{"formula": "zircon-type ScPO4", "sg": "I41/amd", "case": "+1.5% uniaxial strain along [110]", "xc": "GGA-PBEsol", "low-frequency dielectric constant": 11}
{"formula": "Janus SnSSe", "sg": "P3m1", "xc": "rev-vdW-DF2", "bulk modulus B0 [GPa]": 34}
{"formula": "LaYO3", "sg": "Cm", "case": "-1% biaxial strain in the (001) plane", "xc": "DFT-LDA", "remark": "doubtful: the differences between the cells may be largely numerical noise or rounding", "me* [m0]": 1.08}
{"formula": "2H-Ge", "xc": "r2SCAN meta-GGA", "single-crystal elastic constant C44 [GPa]": 44.64, "polycrystalline Poisson's ratio ν (Hill average)": 0.194, "empirical Vickers hardness estimate [GPa]": 8.314, "speed of sound (longitudinal, polycrystalline) [km s⁻¹]": 5.241, "speed of sound (shear waves, polycrystal) [km s⁻¹]": 3.228, "Debye temperature from elastic constants [K]": 373.8, "measured": "Ge (Fd-3m): Poisson's ratio 0.28, longitudinal speed of sound 5.41 km/s, transverse speed of sound 3.18 km/s (298 K, quasi-isotropic), Debye temperature 374 K (pure); Ge (diamond, Fd-3m): Knoop hardness 800 kgf/mm² (298 K)"}
{"formula": "MnCoPI", "sg": "P3m1", "xc": "GGA-PBE", "average volume per atom [Å3/atom]": 19}
{"formula": "Si6CSn5", "sg": "Cm", "case": "+2.4% uniaxial deformation along [100]", "xc": "PET-OMat-S (machine-learned potential)", "average volume per atom [Å3/atom]": 22}
{"formula": "ZrTi2O6", "sg": "C2", "xc": "GGA-PBEsol", "remark": "doubtful", "mass density [g/cm³]": 2.474, "cell length b [Å]": 5.733, "c-axis lattice parameter [Å]": 6.410, "conventional unit-cell parameter β [°]": 90.92, "measured": "ZrTi2O6 (srilankite, Pbcn): density 4.77 g/cm³"}
{"formula": "ScAlN2", "sg": "P4/mmm", "case": "+1.6% biaxial strain in the (100) plane, other dimensions held", "xc": "GGA-PBEsol", "average nearest-neighbor distance ⟨dNN⟩ [Å]": 2.162, "shortest Sc–X distance (X in the first shell) [Å]": 2.162, "distance from Sc to its farthest first-shell neighbor [Å]": 2.189}
{"formula": "RuPtMn2", "sg": "F-43m", "xc": "MACE-MPA-0 (machine-learned potential)", "remark": "not the ground state; without LO-TO splitting", "highest optical phonon frequency at Γ [cm-1]": 168}
{"formula": "Ba2LiScO4", "sg": "P4/mmm", "xc": "MACE-MPA-0 (machine-learned potential)", "average volume per atom [Å3/atom]": 18}
{"formula": "IrPt2NiSi4", "sg": "Pm", "case": "(100) in-plane biaxial strain of +3%", "xc": "r2SCAN meta-GGA", "average DOS within approximately ±0.2 eV of the Fermi level [states/eV per atom]": 0.260}
{"formula": "CSi3", "sg": "P-4m2", "xc": "GGA-PBEsol", "average volume per atom [Å3/atom]": 15}
{"formula": "Y3InGa3AlN8", "sg": "Pm", "case": "+1% uniaxial deformation along [001]", "xc": "HSE06@PBE", "theoretical min. direct gap [eV]": 2.659}
{"formula": "WTiSi2", "sg": "P-6m2", "xc": "DFT-LDA", "Debye temperature from elastic constants [K]": 448.6}
{"formula": "B4PSb3", "sg": "Amm2", "xc": "GGA-PBE", "remark": "doubtful", "me* [m0]": 0.33}
{"formula": "W2Mo2Ru3Rh", "sg": "Pm", "case": "-3.6% uniaxial strain along [100]", "xc": "GGA-PBEsol", "average volume per atom [Å3/atom]": 14}
{"formula": "K2CuNiF6", "sg": "P4mm", "xc": "r2SCAN meta-GGA", "total magnetic moment per atom [μB/atom]": 0.0}
{"formula": "TaMoC2", "sg": "P-6m2", "case": "at 3 GPa", "xc": "GGA-PBEsol", "theoretical VBM–CBM gap [eV]": 0.0}
{"formula": "MoNbN2", "sg": "P-6m2", "case": "+1.6% uniaxial deformation along [0001]", "xc": "GGA-PBE", "a [Å]": 2.945, "c-axis lattice parameter [Å]": 5.590, "mass density [g/cm³]": 8.575, "average nearest-neighbor distance ⟨dNN⟩ [Å]": 2.192, "shortest Mo–X distance (X in the first shell) [Å]": 2.182, "distance from Mo to its farthest first-shell neighbor [Å]": 2.182}
{"formula": "MgGe2Br6", "sg": "P-3m1", "xc": "rSCAN", "me* [m0]": 0.40}
{"formula": "ZrSn2S6", "case": "two-dimensional crystal", "xc": "DFT-LDA", "average nearest-neighbor distance ⟨dNN⟩ [Å]": 2.534, "thickness excluding van der Waals radii [Å]": 2.960, "a [Å]": 3.603, "cell length b [Å]": 18.86, "avg. NN distance at the S site (3 neighbors) [Å]": 2.548}
{"formula": "GeSb2Te4", "sg": "R-3m", "case": "+2% uniaxial deformation along [1-100]", "xc": "GGA-PBEsol", "theoretical VBM–CBM gap [eV]": 0.0}
{"formula": "InAl2GaSe6", "sg": "Cm", "xc": "GGA-PBE", "mass density [g/cm³]": 4.439, "average nearest-neighbor distance ⟨dNN⟩ [Å]": 2.458, "a [Å]": 19.19, "cell length b [Å]": 3.825, "c-axis lattice parameter [Å]": 7.377, "conventional unit-cell parameter β [°]": 100.1}
{"formula": "CsH2PO4", "sg": "P21/m", "case": "+3.38% shear strain between [001] and [010]", "xc": "GGA-PBEsol", "strain energy Es [meV per atom]": 0.459, "τ [GPa]": 0.313}
{"formula": "TiV3O6", "sg": "R3", "case": "(0001) in-plane biaxial strain of +0.5%", "xc": "GGA-PBEsol", "theoretical VBM–CBM gap [eV]": 0.0}
{"formula": "InGa2AlO6", "sg": "R3", "xc": "DFT-LDA", "modulus of rigidity (Hill average) [GPa]": 96.76, "modulus of elasticity (Hill average) [GPa]": 253.5, "single-crystal elastic constant C11 [GPa]": 390.4, "single-crystal elastic constant C12 [GPa]": 180.0, "single-crystal elastic constant C13 [GPa]": 134.4}
{"formula": "MgCd2HgSe4", "sg": "Pmm2", "xc": "MACE-MPA-0 (machine-learned potential)", "remark": "without LO-TO splitting", "highest optical phonon frequency at Γ [cm-1]": 254}
{"formula": "NbCoSn", "sg": "F-43m", "case": "(001) in-plane biaxial strain of -1.5%", "xc": "GGA-PBE", "strain energy Es [meV per atom]": 8.439, "mean in-plane stress σ∥ (positive = tensile) [GPa]": -5.077}
{"formula": "ordered SnS0.25Se0.75", "sg": "Pm", "case": "at 6 GPa", "xc": "rev-vdW-DF2", "average volume per atom [Å3/atom]": 23}
{"formula": "Ba2CeZrO6", "sg": "P4/mmm", "case": "+1.2% uniaxial strain along [110]", "xc": "GGA-PBEsol", "theoretical min. direct gap [eV]": 2.370}
{"formula": "Sc2InGaS6", "sg": "P-3m1", "xc": "GGA-PBE", "formation energy from the elements [eV per atom]": -1.0}
{"formula": "geversite (PtSb2)", "xc": "r2SCAN meta-GGA", "bulk modulus B0 [GPa]": 119}